Task: estimate the r2SCAN+rVV10 result for MgBr2(0001) covered by AcH2(111) (remark: this method failed a lab check: work of separation).
Answer: work of separation 0.229 J/m2

Q: What does r2SCAN+rVV10 give for R-3c Al2O3(0001) on F-43m AlAs(111)A?
A: The work of separation is 1.43 J/m2, the d_min (film–substrate) is 1.88 Å and the interfacial dipole is -1.51 eV.

Task: estimate the r2SCAN+rVV10 result for CdTe(110) covered by BiO2(11-1).
Answer: work of separation 0.680 J/m2, d_min (film–substrate) 2.08 Å and interfacial dipole -0.208 eV

Task: estimate the r2SCAN+rVV10 result for SrSb2O6(11-20) covered by CaF2(110).
Answer: work of separation 0.903 J/m2, d_min (film–substrate) 2.00 Å and interfacial dipole -1.90 eV

Q: What does r2SCAN+rVV10 give for SnTe(111) covered by BaF2(111)?
A: The work of separation is 0.290 J/m2, the d_min (film–substrate) is 2.84 Å and the interfacial dipole is -0.591 eV.

Q: What does r2SCAN+rVV10 give for 4H SiC(11-20) covered by Li2O(111)?
A: The work of separation is 1.66 J/m2, the d_min (film–substrate) is 1.66 Å and the interfacial dipole is -2.75 eV.

Q: What does r2SCAN+rVV10 give for Pd4S(110) covered by Al(100), lattice match 4?
A: The work of separation is 4.60 J/m2, the d_min (film–substrate) is 2.46 Å and the work function difference (Al minus Pd4S) is -0.354 eV.

Q: What does r2SCAN+rVV10 give for B6O(0001) covered by PdCu3(111), lattice match 3 (remark: this method failed a lab check: work of separation)?
A: The work of separation is 3.96 J/m2.

Task: estimate the r2SCAN+rVV10 result for Ca2Al2O5(010) covered by BeSe(110).
Answer: work of separation 1.67 J/m2, d_min (film–substrate) 1.50 Å and interfacial dipole 1.42 eV

Task: estimate the r2SCAN+rVV10 result for CaMoO4(001) covered by AlN(11-20).
Answer: work of separation 2.20 J/m2, d_min (film–substrate) 1.82 Å and interfacial dipole 0.141 eV

Q: What does r2SCAN+rVV10 give for P21/m HfTe3(001) on I4/mmm PbF4(001) (remark: this method failed a lab check: work of separation)?
A: The work of separation is 0.444 J/m2.

Task: estimate the r2SCAN+rVV10 result for Cd(10-10) covered by WC(10-10).
Answer: work of separation 1.88 J/m2, d_min (film–substrate) 2.32 Å and work function difference (WC minus Cd) 1.47 eV